First-principles data

When rhombohedral VRbCs₂F₆ (R3̄m, No. 166) is calculated with HSE06, the max abs(m) in V atomic spheres is 1.55 μB. When PrMn7O12 (R-3) is calculated with HSE06 (remark: 4f moments left out), the max abs(m) in Mn atomic spheres is 3.57 μB.